DFT results

1. clean cubic TaN(100) in a distorted geometry, surface Ta atom (bonded to 5 N, and to F of the adsorbate; 0.7 Å below the adsorbate-free surface's top heavy atom) beside intact adsorbed CHF3, adsorbate coverage of 0.65 per nm²: r²SCAN ΔSCF on r²SCAN+rVV10 geometries (remark: its lab check passed, but had no case like this; the thin slab distorts; the surface is metastable, as it has a lower form; the slab is probably too thin, so it may be 0.4 eV off) core-level Ta 4f7/2 binding-energy shift (relative to the substrate's own line) -0.10 eV, initial-state part of the Ta 4f7/2 shift (relative to the substrate's own line) -0.22 eV, final-state (screening) part of the Ta 4f7/2 shift (relative to the substrate's own line) 0.12 eV